Computed values

According to DFT-HSE06, the SnCd2GeAs4 (100) surface in I-4 (6.0 Å film) has an E_vac − E_VBM of 4.94 eV. According to mTASK, an In atom occupying a Zn lattice site in ZnSrCl4 in C2/c (1 in 4) has a net spin magnetic moment per cell of 1 μB and a max. atomic spin moment ms of 0.454 μB. According to PET-OMat-S (machine-learned potential), Au2Ca2PSb in P3m1 has a mean atomic volume of 23.7 Å³ per atom. According to vdW-DF3-opt1, the beta-HfSrS3 (100) surface (14.1 Å film) has a conduction band minimum below the vacuum level of 4.50 eV. According to DFT-r2SCAN, Lu5ScHf2N8 in Immm has a mean atomic volume of 12.6 Å³ per atom. According to DFT-r2SCAN, the PtRhScY (110) surface in P4mm (9.4 Å film) has a work function Φ of 3.62 eV. At the DFT (LDA) level, LiCu2TaSe2S2 in P2 (remark: doubtful: it includes the strain energy of another functional's geometry) shows an E_form of -0.74 eV per atom. At the r²SCAN+rVV10 level, the (11-20) surface of HgZn2Se2Te in P3m1 (4.2 Å film) shows a surface energy per unit area of 0.32 J/m².